First-principles data

formula	symmetry	method	bulk modulus [GPa]
PbTi2SnO6	P4/mmm	MACE-MPA-0 (machine-learned potential)	181